Simulation summary

| Formula | Method | Remark | Unrelaxed separation energy per unit area [J m⁻²] | Vertical distance between the monolayer and the surface [Å] | Contact work function [eV] | Vacuum level change (sheet-covered minus bare surface) [eV] |
|---|---|---|---|---|---|---|
| single-layer TiS$_3$ contacted by TiN(100) | r²SCAN+rVV10 | - | 1.06 | 2.82 | 2.89 | 1.96 |
| single-layer ZrSe$_3$ contacted by graphite | r²SCAN+rVV10 | - | 0.299 | 3.52 | 4.52 | 0.397 |
| single-layer phosphorene contacted by ZrSiSe | r²SCAN+rVV10 | - | 0.304 | 3.41 | 4.90 | -0.00595 |
| single-layer phosphorene contacted by Ru(10$\bar{1}$0) | r²SCAN+rVV10 | the sheet didn't stay whole | 5.23 | 1.49 | 4.86 | -0.446 |
| single-layer MoSi$_2$N$_4$ contacted by Ru(10$\bar{1}$0) | r²SCAN+rVV10 | - | 0.568 | 2.73 | 4.88 | -1.23 |
| single-layer Bi$_2$Te$_3$ contacted by VS$_2$ | r²SCAN+rVV10 | - | 0.285 | 3.33 | 5.64 | -0.386 |
| single-layer GaSe contacted by Ag(111) | r²SCAN+rVV10 | - | 0.503 | 2.87 | 4.54 | -0.595 |
| monolayer MoTe2 on Ti2CCl2 | r²SCAN+rVV10 | - | 0.272 | 3.62 | 4.48 | 0.0752 |